First-principles data

amorphous multicomponent oxide with In, Ga and Zn cations in a mole ratio of 3:1:2, O atom (bonded to 4 In; 2.81 Å from the defect) at an O vacancy (charge +2; the missing O was bonded to 3 In and 1 Zn; nearest metals In at 2.4 Å, In at 2.5 Å, In at 2.6 Å, Zn at 2.8 Å and In at 3.5 Å) by HSE06 on r²SCAN geometries (remark: such values missed their lab check; a learned potential made the glass) => quadrupole coupling C_Q of ¹⁷O 3.10 MHz
an adatom of W on the S face on free-standing monolayer WSSe (Janus 2H) by r²SCAN+rVV10 (remark: the same atoms are lower as another defect; not checked against measurements) => formation energy when neutral (from bcc W) 6.15 eV
Si0.5Ge0.5(100)(2×1) surface with one hydrogen atom bonded to each end of every dimer, surface Si atom (bonded to Si and 2 Ge, and to O of the adsorbate; level with the adsorbate-free surface's top heavy atom) beside reacted tBuCOOH (turned into C5H11O2 (with H from the slab, on Si)), coverage 0.82 per nm² by PBEsol ΔSCF on r²SCAN+rVV10 geometries (remark: one random arrangement of the alloy; other products may be lower) => core-level Si 2p3/2 binding energy (from the vacuum level of the adsorbate-free surface, calibrated to one measured line) 104.84 eV, core-level Si 2p3/2 binding-energy shift (relative to the substrate's own line) 0.76 eV
amorphous In-Ga-Zn oxide (In:Ga:Zn = 1:3:6), O atom (bonded to 2 In and 2 Zn; 2.76 Å from the defect) at an O vacancy (charge +2; the missing O was bonded to 1 In and 2 Zn; nearest metals In at 2.3 Å, Zn at 2.6 Å, Zn at 2.9 Å, Zn at 2.9 Å and Zn at 3.1 Å) by HSE06 on r²SCAN geometries (remark: such values missed their lab check; a learned potential made the glass) => quadrupole coupling C_Q of ¹⁷O -4.61 MHz
monoclinic zirconium(IV) oxide, V_Zr, net spin 1 μB at charge -3 and 0 μB at charge -4 by HSE06 (remark: one charge is never the lowest (negative U); the carrier changes its orbital on the way; such barriers missed their lab check, and real ones can be far lower) => classical capture barrier from the configuration-coordinate curves (electron capture at charge -3) 0.51 eV, Marcus capture barrier (electron capture at charge -3) 0.69 eV
gaseous Si(NHtBu)2, name: bis(tert-butylamido)silicon by ωB97M-V//ωB97X-D3(BJ) => Si 3p share of the orbital emptied by vertical ionization 39 %, Si 3s share of the orbital emptied by vertical ionization 37 %, N 2p share of the orbital emptied by vertical ionization 9 %, H 1s share of the orbital emptied by vertical ionization 7 %, root-mean-square radius of the orbital emptied by vertical ionization 1.7 Å
TiSi2 (Fddd), C54 structure, axes b < a < c, in tension along [101], other stresses relaxed by r2SCAN => shortest Si-Si distance (among the unstrained crystal's neighbours, at the highest stress) 2.45 Å, longest Si-Si distance (among the unstrained crystal's neighbours, at the highest stress) 2.84 Å, shortest Ti-Si distance (among the unstrained crystal's neighbours, at the highest stress) 2.63 Å, longest Ti-Si distance (among the unstrained crystal's neighbours, at the highest stress) 2.90 Å
gas-phase reaction GaMe2(OEt) → GaMe2 + OEt by a collision-limit estimate on ωB97M(2)//PBE0-D3(BJ) (remark: not checked against measurements) => log10 of an upper bound on the high-pressure rate constant in s⁻¹ (200 °C) -25.2, log10 of an upper bound on the high-pressure rate constant in s⁻¹ (300 °C) -17.4, log10 of an upper bound on the high-pressure rate constant in s⁻¹ (400 °C) -11.9
elementary step CCHCCHO* + * → CCHCCO* + H* on Ru(10-11) by rev-vdW-DF2 => C-H distance in the transition state (breaking bond) 1.35 Å, magnitude of the transition state's imaginary frequency (rigid slab) 128 cm-1, net Bader charge on the adsorbate in the transition state -1.05 e, zero-point correction to the forward barrier -0.11 eV
ditantalum carbide (Ta2C) (P-3m1), Ag_Ta, rich limits set by the pure elements or spontaneous vacancies, ignoring other compounds by r2SCAN (remark: not checked against measurements) => solution energy (Ta-rich, Ag from bulk Ag) 4.03 eV, solution energy (C-rich, Ag from bulk Ag) 2.93 eV
Ca in place of Hf paired with a vacancy of O at the 180° domain wall on (010) in polar orthorhombic (Pca21) Hf0.5Zr0.5O2, with the tetragonal pattern reversed and the polar layers in register, which is locally Pbca, cations ordered in planes that alternate along c, charge 0, defect at (0, 0, 0) and (0.25, -0.25, 0.25) of the non-polar parent's cell, 3-fold O site, one defect per 53 Å² of wall, wall moving with oxygen crossing the cation plane by r²SCAN on r²SCAN+rVV10 geometries (remark: not checked against measurements) => barrier for the wall to step through the defect (easier direction) 0.864 eV, barrier for the wall to step through the defect (harder direction) 0.978 eV, highest overall climb for the wall to pass the defect (easier direction) 0.888 eV, highest overall climb for the wall to pass the defect (harder direction) 0.978 eV, barrier for the same area of wall without the defect 0.774 eV
H atom elimination from NH3 upon gas-phase electron capture to leave the NH2⁻ anion by r²SCAN-D4//ωB97X-D3(BJ) (remark: not checked against measurements) => thermochemical threshold energy at 0 K 3.83 eV